formula  space group  system  functional  result
Fr2Au  P-3m1  -  r²SCAN+rVV10  computed electronic band gap 0.00 eV
Ta2GaC MAX phase  P6_3/mmc  -  r2SCAN  computed electronic band gap 0.00 eV
ordered In0.5Al0.5N  Pna2_1  -  HSE06  valence band complexity factor Nv*K* from HSE06 1.3; smallest principal hole effective mass (HSE06) 1.52 m_e; HSE06 hole effective mass along the heaviest direction 2.60 m_e; min[E_VB1(k) − E_VB2(k)] for the top two valence bands near the VBM (HSE06) 0.01 eV; assured p-type complexity factor at the HSE06 level 1.3; assured DOS mass md* for holes from HSE06 2.49 m_e
GdZr6NbO16  P1  -  r2SCAN  density 6.10 g/cm3; E_coh 7.38 eV/atom
CoIrB4  Pmm2  -  r2SCAN  density 9.49 g/cm3; signed distance to the hull of all other phases (positive above) 105 meV atom⁻¹; E_coh 6.18 eV/atom; DOS at the Fermi level 0.38 per eV per atom
Fe7Ni8Ge8  F-43m  -  r2SCAN  bulk elastic modulus 141 GPa
EuIn23As8Se23Br  Cm  -  r²SCAN+rVV10  volume 29.5 A^3/atom
RhAuAl2  Cmme  -  r2SCAN  bulk elastic modulus 175 GPa
GaGeVO5(100) slab  Pnma  -  r2SCAN  surface energy σ 0.75 J/m^2
Cs2Zr9Ru12Al5As2  P-4m2  -  r2SCAN  volume 19.2 A^3/atom
NaSr6O6F  R-3  fluorine antisite on the oxygen site  the study of a defect (r²SCAN, against HSE06's band edges)  E_form (mid-gap Fermi level, growth conditions favoring the defect) -0.76 eV
KNaLa2TiVO8  P4mm  -  r2SCAN  largest atomic magnetic moment 0.66 μ_B; magnetisation μ0M 0.00 T; energy by which FM order is favored over the best competing order -70 meV per magnetic atom
Y2Pb3O2(105) slab  I4/mmm  -  r2SCAN  electron work function 3.43 eV
Ti3NbN4  I4/mmm  -  r2SCAN  magnetic moment 0.00 μ_B/atom
K7La5H2O10  R-3m  -  HSE06  computed electronic band gap 4.66 eV
CuAlP2Se6  R3  -  vdW-DF3-opt2  magnetic moment 0.00 μ_B/atom